Calculated properties

- Mg2GaPN4 (space group Pmn21): an optimally tuned hybrid with spin-orbit coupling calculated energy gap 4.83 eV